gaseous NbHI4 by ωB97X-D3(BJ) → dipole moment 0.61 D
hydroxylated monoclinic HfO2(-111), with 2.3 terminal OH and 2.3 bridging OH per nm², Si atom (bonded to N and 3 C) of intact adsorbed trimethyl(pyrrolidino)silane, coverage 0.76 per nm² by PBEsol ΔSCF on r2SCAN+rVV10 geometries (remark: its lab check passed, but had no case like this) → Si 2p3/2 core-level binding energy (CLBE, from the surface's pre-adsorption vacuum level, aligned to one measured peak) 105.87 eV
the reaction CH2NH* → CH2* + NH* on Mo/N-terminated β-Mo2N(001) by optB88-vdW//rev-vdW-DF2 (remark: the same calculation in rev-vdW-DF2 missed its lab check) → energy barrier for the surface reaction from the adsorbed initial state 1.55 eV, E<sub>TS</sub> relative to the gas-phase reactant -0.90 eV
Zr(NMe2)4 adsorbed on dried amorphous SiO2, with strained, exposed Si and 1.4 free OH per nm², intact molecule, surface coverage 0.69 nm^-2 by r2SCAN+rVV10 (remark: one small patch, and a learned potential made the glass; the surface is metastable, as it has a lower form) → total Bader charge summed over the adsorbate atoms, net of nuclear charge 0.01 e, E<sub>vac</sub>(after adsorption) − E<sub>vac</sub>(before adsorption) -1.68 eV